DFT results

crystal, case, method, remark, "core-level Cl 2p3/2 binding-energy shift (relative to Cl bonded to H in gaseous HCl, after adding the adsorbate-free surface's work function) [eV]", "initial-state part of the Cl 2p3/2 shift (relative to Cl bonded to H in gaseous HCl, after adding the adsorbate-free surface's work function) [eV]", "final-state (screening) part of the Cl 2p3/2 shift (relative to Cl bonded to H in gaseous HCl, after adding the adsorbate-free surface's work function) [eV]"
Ir(111)-(2×2) with 0.25 ML of O in fcc sites, "Cl atom (bonded to W, and to Ir of the surface; one of 2 alike) of intact adsorbed WCl5, 0.98 nm⁻² coverage", r²SCAN ΔSCF on r²SCAN+rVV10 geometries, not checked against measurements; a bond of the surface opens, -3.45, 0.87, -4.32